Calculated properties

[rev-vdW-DF2//r²SCAN+rVV10] H-terminated Si(001)-(2×1) under −1.5% in-plane strain, reaction H* + H* → H2(g) (recombinative desorption) at the two atoms of one dimer (Si-H and Si-H), surface supercell of 2.29 nm² (remark: r2SCAN+rVV10 missed its lab check on barriers): forward reaction barrier, Ea,fwd = 2.52 eV, activation energy of the reverse reaction starting from the adsorbed products = 0.63 eV
[DFT-r2SCAN] amorphous InGaZnO4 (cooled at 270 K/ps), O atom (bonded to 2 In and 1 Zn; 2.46 Å from the defect) at an O vacancy holding one H (charge -1; as H on metal; the missing O was bonded to 2 In and 2 Ga; nearest metals Ga at 2.1 Å, In at 2.4 Å, Ga at 2.4 Å, In at 2.8 Å and In at 3.2 Å) (remark: such values missed their lab check; a learned potential made the glass; it may ionize in a larger cell; metals trap two of the electrons, and in HSE06 such forms are almost never as stable as charge +1; includes a lasting rearrangement of the glass): C_Q(¹⁷O) = 4.56 MHz, EFG asymmetry parameter η = 0.77
[HSE06 ΔSCF on r²SCAN+rVV10 geometries] hydroxyl-terminated α-Al2O3(0001) at a bridging OH coverage of 15.3 nm⁻², Ga atom (bonded to 3 Cl, and to O of the surface) of intact adsorbed GaCl3, surface coverage 0.73 nm⁻² (remark: its lab check passed, but had no case like this; its calibration, in a metal, may not carry over): EB(Ga 2p3/2) (adsorbate-free surface E_vac = 0, calibrated to one experimental line) = 1123.27 eV
[r²SCAN+rVV10] α-cristobalite SiO2(101) with 4.9 NH2 per nm², etch step (*O)3Si(NH2) + HF(g) + NH3(g) → (*O)2SiF(NH2) + *OH + NH3(g) (HF breaking the Si-O back bond, with NH3 as the proton's relay), in-plane cell area of 1.63 nm² (remark: this method missed its lab check on barriers; a better way to the gas may need less; the surface is metastable, as it has a lower form): overall reaction barrier, taken as the greatest climb from any state to a later one on the energy profile including desorption = 1.36 eV
[rev-vdW-DF2] Ru(Me-amd)2(CO)2 adsorbed on Ru(0001) precovered with 5.0 H per nm², 1.59 nm² cell, Me-amd: N,N'-dimethylacetamidinate (remark: the search may have missed a lower arrangement of the layer): nearest-neighbour distance from adsorbate Ru to surface Ru = 2.71 Å, shortest interfacial N–Ru bond, adsorbate N to surface Ru = 2.14 Å, shortest interfacial C–Ru bond, adsorbate C to surface Ru = 2.06 Å, shortest interfacial O–Ru bond, adsorbate O to surface Ru = 2.16 Å, longest ruthenium-nitrogen bond length in the adsorbate = 2.26 Å, longest carbon-nitrogen bond length in the adsorbate = 1.48 Å
[DFT-r2SCAN] a-In–Ga–Zn–O with cation ratio In:Ga:Zn = 5:1:3, O atom (bonded to 2 In and 2 Zn; 3.24 Å from the defect) at an O vacancy (charge 0; the missing O was bonded to 2 In and 1 Zn; nearest metals In at 1.4 Å, In at 2.1 Å, Zn at 2.2 Å, In at 3.2 Å and Zn at 3.3 Å) (remark: such values missed their lab check; a learned potential made the glass): C_Q(¹⁷O) = 5.33 MHz, EFG asymmetry parameter η = 0.13
[r²SCAN+rVV10] otherwise clean Si0.25Ge0.75 (001) surface with its 2×1 reconstruction, reaction H* + H* → H2(g) (recombinative desorption) at neighbouring atoms of two dimers in one row (Si-H and Si-H), surface supercell of 2.51 nm² (remark: not checked against measurements; one random arrangement of the alloy): overall reaction energy, products separated = 1.81 eV, ΔE_rxn (adsorbed products, before desorption) = 1.76 eV, desorption energy of the gas-phase product = 0.06 eV
[DFT-r2SCAN] amorphous In-Zn oxide (In:Zn = 5:1), In atom (bonded to 6 O; to 5 O without the defect; 2.63 Å from the defect) at interstitial H (charge -1; as a hydroxyl; nearest metals In at 2.4 Å, In at 2.6 Å, In at 2.6 Å, In at 2.9 Å and In at 3.0 Å) (remark: such values missed their lab check, which had only other elements; a learned potential made the glass; it may ionize in a larger cell; metals trap two of the electrons, and in HSE06 such forms are almost never as stable as charge +1; includes a lasting rearrangement of the glass): ¹¹⁵In quadrupole coupling C_Q (eQV_zz/h) = 106 MHz, EFG asymmetry parameter η = 0.68
[DD-r²SCAN] monoclinic hafnium(IV) oxide (P2_1/c, No. 14), complex formed by a F-for-O substitution and a vacancy on the O sublattice, O sites: CN = 4 to Hf, d_avg = 2.20 Å, and CN = 3 to Hf, d_avg = 2.08 Å, M = 0 μB (q = +1), 1 μB (q = 0) (remark: such values missed their lab check): lattice relaxation energy in charge state +1, starting from the relaxed structure of charge state 0 = 0.90 eV, mean number of phonons emitted (Huang–Rhys factor) on relaxing in charge state +1 from the charge 0 geometry = 25, effective vibrational energy ħΩ of the charge +1 state along the +1/0 configuration coordinate = 29 meV, lattice relaxation energy in charge state 0, starting from the relaxed structure of charge state +1 = 0.82 eV, mean number of phonons emitted (Huang–Rhys factor) on relaxing in charge state 0 from the charge +1 geometry = 22, effective vibrational energy ħΩ of the charge 0 state along the +1/0 configuration coordinate = 28 meV
[RPBE//rev-vdW-DF2] reaction (Cp)* → CHCHCHCHCH* on Si-terminated NiSi2(111) (remark: not checked against measurements): surface reaction energy ΔE, each adsorbate in its own cell = 0.52 eV
[HSE06+rVV10 on r²SCAN+rVV10 geometries] one Ir atom on free-standing monolayer 1H-MoS2 with a 21.8° tilt boundary of pentagons and heptagons, with Mo-Mo bonds (remark: not checked against measurements; assumes that the spin changes freely; leaving the opening costs more): permeation barrier across the sheet, referenced to the landing site = 0.99 eV, permeation barrier across the sheet, referenced to the lowest-energy site = 1.13 eV
[RPBE//rev-vdW-DF2] CCN adsorbed on Si-terminated Mo3Si(110) (remark: the same calculation in rev-vdW-DF2 missed its lab check): energy of formation from CH4(g), NH3(g) and H2(g) = 4.80 eV
[DFT-r2SCAN] 4H-carborundum (P6_3mc, No. 186), complex formed by an interstitial N atom and an interstitial O atom, 4H polytype, charge -1, Cs symmetry, local vibrational mode: the 2nd highest of 5: mode kinetic energy fraction on the defect N = 0.46, fractional contribution to the mode kinetic energy from a C neighbour 1.42 Å away from the N of the defect = 0.34, mode kinetic energy fraction on the defect O = 0.08, fractional contribution to the mode kinetic energy from a Si neighbour 1.69 Å away from the N of the defect = 0.05, vibration angle of the defect's N atom with respect to the c-axis = 24 °
[rev-vdW-DF2] an adlayer of NH2 on Ru/Si-terminated CsCl-type RuSi(110), 0.97 nm² cell (remark: not checked against measurements): E_f per adsorbate at 1.0 nm⁻² (average, referenced to NH3(g) and H2(g)) = -0.31 eV, E_f per adsorbate at 4.1 nm⁻² (average, referenced to NH3(g) and H2(g)) = -0.25 eV, E_f per adsorbate at 6.2 nm⁻² (average, referenced to NH3(g) and H2(g)) = -0.17 eV, E_f per adsorbate at 8.2 nm⁻² (average, referenced to NH3(g) and H2(g)) = -0.14 eV, E_f per adsorbate at 10.3 nm⁻² (average, referenced to NH3(g) and H2(g)) = -0.07 eV, E_f per adsorbate at 12.3 nm⁻² (average, referenced to NH3(g) and H2(g)) = 0.01 eV
[LAK ΔSCF on r²SCAN geometries] amorphous Ga-Zn oxide (Ga:Zn = 1:5), Ga atom (with a share of the trapped electrons; neighbours O at 1.89, 1.90 and 1.96 Å; nearest metal Zn at 2.52 Å; 1.57 Å from the defect) at an O vacancy (charge 0; the missing O was bonded to 1 Ga and 2 Zn; nearest metals Ga at 1.6 Å, Zn at 1.7 Å, Zn at 2.4 Å, Zn at 2.8 Å and Zn at 2.8 Å) (remark: not checked against measurements; a learned potential made the glass): ΔEB(Ga 2p) with respect to the pristine-film Ga average = -0.80 eV
[ωB97M-V//r²SCAN+rVV10] Hf(OEt)4 adsorbed on Si0.5Ge0.5(100)-(2×1), with one H on each dimer atom, coverage 0.41 per nm², reacted: its Hf on 1 Ge, 1 of its O on 1 Si, inserted into a surface bond, and in the surface 1 Ge-Si bond opened (remark: not checked against measurements; one random arrangement of the alloy; counts from the monomer, though the vapour can be largely dimers; other products may be lower): ΔE_ads, reactive, from the gas phase (exothermic < 0) = -1.02 eV